DFT results

At the LAK on r²SCAN geometries level, the nearest metal to an H on metal at an O vacancy holding one H (charge +1) in amorphous InGaZnO4 of low density (5.53 g/cm³) (remark: such values missed their lab check; a learned potential made the glass; some sites include a lasting rearrangement of the glass) shows a ⁶⁷Zn QCC magnitude (C_Q), avg. of 4 sites where the metal is Zn of 21.8 MHz, a minimum absolute nuclear quadrupole coupling constant C_Q of zinc-67 among 4 sites where that atom is zinc of 19.6 MHz, a ⁶⁷Zn C_Q magnitude (max of 4 Zn sites) of 27.3 MHz, a ⁶⁷Zn C_Q magnitude std. dev. (1σ, 4 Zn sites) of 3.7 MHz, a mean abs(C_Q) of ⁷¹Ga for 14 sites with Ga as that atom of 17.5 MHz and a minimum magnitude of C_Q(⁷¹Ga) over 14 such Ga sites of 9.0 MHz.